First-principles data

Er-for-Al substitution at the (101̄0) 180° domain wall of wurtzite-structure AlN, the zigzag inversion boundary IDB*, charge 0, one defect per 93 Å² of wall by r2SCAN+rVV10 => smallest Er bond length, most stable domain-wall configuration 2.13 Å, QTAIM (Bader) net charge of Er at its lowest-energy position at the domain wall 1.90 e, shortest bond length of Er in the energetically favoured domain 2.14 Å, Er Bader charge in the more stable domain 1.89 e